| Formula | Symmetry | Case | Method | Remark | Result |
|---|---|---|---|---|---|
| V2Ir3Al | P4/mmm | Cd substituting for Al, 1 in 4 | PBEsol | doubtful | substitutional energy 2.64 eV |
| (101̄0)-oriented trigonal VMoC₂ surface | P3̄m1, trigonal | film thickness 5.0 Å | HLE17 | - | theoretical bandgap 0.00 eV |